First-principles data

- B3N2P (P3m1), neutral point defect V_B (next to 4 N), 24-site supercell, all Δμ = 0 relative to the elemental phases: optB86b-vdW (remark: doubtful: it includes the strain energy of another functional's geometry) formation energy 2.98 eV
- ZrTi4N5 (C2/m): DFT-PBEsol theoretical bandgap 0.00 eV
- K, (110) thin film, around 11 angstroms thick, outermost potassium swapped out for lead: DFT-PBE average DOS within approximately ±0.2 eV of the Fermi level 1.382 states/eV per atom
- AuGe2 (Fm-3m): DFT (LDA) enthalpy of formation 0.14 eV atom⁻¹
- Cd2Zn3S3Se2 (11-20) (R3m), 7.9 Å thin film: LAK electron affinity (EA) 3.58 eV
- PbTiCl6 (R3), two-dimensional crystal, 2-layer: DFT (LDA) cleaving energy 0.17 J/m²
- ZnGa2S2Se2 (Cmm2), neutral Se vacancy, 28-atom cell, from the pure elements: DFT-PBEsol (remark: doubtful: it includes the strain energy of another functional's geometry) formation energy 2.17 eV
- In2Ga2AlP5 (R3m): DFT-PBE lattice parameter along the a axis 4.019 Å, c-axis lattice parameter 49.38 Å, density 3.974 g/cm³, mean nearest-neighbor separation 2.427 Å, min. internuclear distance 2.377 Å